Computed values

Calculations on the aqueous cleavage of the Si-O bond of Si(OH)2F-OSiH3 (a cluster model of SiO2) by water (helped by acetic acid) (extra explicit waters: 3, etchant: 1 M, mechanism: associative) with ωB97M-V/SMD//B3LYP-D4 (remark: this method missed its lab check; the change with temperature is unreliable) yield a ΔG‡ at 80 °C (maximum rise in G from the reactants or any prior minimum) of 64.3 kJ/mol and a log10 of the pseudo-first-order Eyring rate constant per bond in s⁻¹ at 80 °C and 1 mol/L etchant of 3.4.
Calculations on the aqueous oxidation of the Si-Si bond of SiH2(OH)-SiF3 (a cluster model of silicon) by HO2⁻ (3 further explicit waters, etchant at 1 mol/L, multistep oxidation) with ωB97M-V/SMD//B3LYP-D4 (remark: this method missed its lab check; the change with temperature is unreliable) yield a ΔG‡ at 80 °C (maximum rise in G from the reactants or any prior minimum) of 38.3 kJ/mol and a log10 of the pseudo-first-order Eyring rate constant per bond in s⁻¹ at 80 °C and 1 mol/L etchant of 7.2.